Computed values

formula; space group; case; functional; remark; result
MgCd4Te5; R3m; -; vdW-DF3-opt1; -; hole effective mass m_h* harmonically averaged over directions 0.179 mₑ
MoBaO4; Cmcm; -; LDA; doubtful; hole effective mass m_h* harmonically averaged over directions 5.407 mₑ
ordered BaTe0.25Se0.75; R-3m; -; LDA; -; hole effective mass m_h* harmonically averaged over directions 0.528 mₑ
Pb3MgS4; C2/m; -; r2SCAN+rVV10+SOC; -; hole effective mass m_h* harmonically averaged over directions 0.214 mₑ
Cd4MgTe2S3; Cm; -; LDA; -; hole effective mass m_h* harmonically averaged over directions 0.237 mₑ
In2Zn3Se6; R3; -; LDA+U; -; hole effective mass m_h* harmonically averaged over directions 0.325 mₑ
AuScBa2O6; Fm-3m; -; GGA-PBEsol; -; "hole effective mass m_h* harmonically averaged over directions 2.725 mₑ; polycrystalline shear modulus in the Voigt-Reuss-Hill approximation 87.58 GPa; modulus of elasticity (Hill average) 220.3 GPa; c11 278.9 GPa; c12 88.10 GPa"
W4Se5STe2; P1; -; HSE06+D3(BJ); -; "hole effective mass m_h* harmonically averaged over directions 0.751 mₑ; polycrystalline shear modulus in the Voigt-Reuss-Hill approximation 52.32 GPa; modulus of elasticity (Hill average) 125.6 GPa; Γ-point frequency of the computational cell's topmost phonon branch 394.4 cm^-1; formation energy referenced to the Cm phases of W2S3Te and W2Se3Te 3.467 meV atom⁻¹; Poisson's ratio from the Hill-averaged bulk and shear moduli 0.200"
SnSi5C6; P3m1; -; GGA-PBEsol; -; "hole effective mass m_h* harmonically averaged over directions 0.612 mₑ; polycrystalline shear modulus in the Voigt-Reuss-Hill approximation 156.3 GPa; modulus of elasticity (Hill average) 372.6 GPa; c11 429.6 GPa; c12 105.3 GPa"
Sc5AgSe8; F-43m; -; LDA; -; hole effective mass m_h* harmonically averaged over directions 0.598 mₑ
CsKBr2; R-3m; -; GGA-PBEsol; -; "hole effective mass m_h* harmonically averaged over directions 1.412 mₑ; polycrystalline shear modulus in the Voigt-Reuss-Hill approximation 6.63 GPa; modulus of elasticity (Hill average) 17.12 GPa; c11 21.40 GPa; c12 7.69 GPa"
Pb4SSeTe2; Pm; -; HLE17; -; hole effective mass m_h* harmonically averaged over directions 0.209 mₑ
Ir2P2TeS; P21; -; LDA; -; "hole effective mass m_h* harmonically averaged over directions 0.463 mₑ; formation energy referenced to the P213 phases of IrPTe and IrPS 92.08 meV atom⁻¹"
SrAg2Se2; I4/mmm; -; r²SCAN; -; "hole effective mass m_h* harmonically averaged over directions 0.818 mₑ; total energy with respect to the P-3m1 structure 73.50 meV atom⁻¹"
Ca2Hf3O8; C2/m; -; r²SCAN; doubtful; hole effective mass m_h* harmonically averaged over directions 1.946 mₑ
RhTiAs; F-43m; -; LDA; -; "hole effective mass m_h* harmonically averaged over directions 0.594 mₑ; polycrystalline shear modulus in the Voigt-Reuss-Hill approximation 60.79 GPa; modulus of elasticity (Hill average) 164.2 GPa; c11 239.9 GPa; c12 155.5 GPa"
GaInAs2O8; Immm; -; mBJ; -; hole effective mass m_h* harmonically averaged over directions 1.788 mₑ
GaAl3GeAs2Se; Cm; -; GGA-PBEsol; doubtful; hole effective mass m_h* harmonically averaged over directions 0.257 mₑ
Al2Sr2Si2PN5; P1; -; r²SCAN; -; "hole effective mass m_h* harmonically averaged over directions 0.910 mₑ; Γ-point frequency of the computational cell's topmost phonon branch 967.9 cm^-1; formation energy referenced to the P21 phases of SrAlSiN3 and SrAlSiP3 107.1 meV atom⁻¹"
In2ScN3; P3m1; -; LAK; doubtful; hole effective mass m_h* harmonically averaged over directions 0.771 mₑ
CaZn3Te4; Pm; -; PBEsol+U; doubtful; hole effective mass m_h* harmonically averaged over directions 0.354 mₑ
BeZn2CdTe4; P-42m; -; GLLB-SC; -; hole effective mass m_h* harmonically averaged over directions 0.274 mₑ
Zn6Te5S; Cm; -; HSE06+D3(BJ); -; "hole effective mass m_h* harmonically averaged over directions 0.326 mₑ; polycrystalline shear modulus in the Voigt-Reuss-Hill approximation 19.42 GPa; modulus of elasticity (Hill average) 48.51 GPa; Γ-point frequency of the computational cell's topmost phonon branch 292.7 cm^-1; formation energy referenced to the R-3m phases of ZnTe and ZnS 15.5 meV atom⁻¹; Poisson's ratio from the Hill-averaged bulk and shear moduli 0.249"
Be3Zn3Se5Te; P3m1; -; TASK; -; hole effective mass m_h* harmonically averaged over directions 0.393 mₑ
NaTaF6; Fm-3m; -; MS-B86bl; doubtful; hole effective mass m_h* harmonically averaged over directions 6.848 mₑ
Hg3As2Br2; P-1; -; rVV10; -; "hole effective mass m_h* harmonically averaged over directions 0.185 mₑ; polycrystalline shear modulus in the Voigt-Reuss-Hill approximation 7.15 GPa; modulus of elasticity (Hill average) 19.43 GPa; Γ-point frequency of the computational cell's topmost phonon branch 223.5 cm^-1; Poisson's ratio from the Hill-averaged bulk and shear moduli 0.358"
ZrNaO3; C2/m; -; r2SCAN+D3(BJ); doubtful; hole effective mass m_h* harmonically averaged over directions 6.292 mₑ
Sn2ZrS3Se3; P3m1; -; rVV10; -; "hole effective mass m_h* harmonically averaged over directions 0.588 mₑ; polycrystalline shear modulus in the Voigt-Reuss-Hill approximation 18.89 GPa; modulus of elasticity (Hill average) 48.11 GPa; c11 108.9 GPa; c12 28.49 GPa"
CdCu2SiSe2Te2; C2; -; LDA; -; hole effective mass m_h* harmonically averaged over directions 0.136 mₑ
Li6PN; P-3m1; 2/2 SL; r²SCAN; -; hole effective mass m_h* harmonically averaged over directions 0.639 mₑ
CdHg2ZnTe4; Pmm2; -; r²SCAN; -; hole effective mass m_h* harmonically averaged over directions 0.102 mₑ
ZnPtSi4N4; P42/mcm; -; r²SCAN; doubtful; hole effective mass m_h* harmonically averaged over directions 2.000 mₑ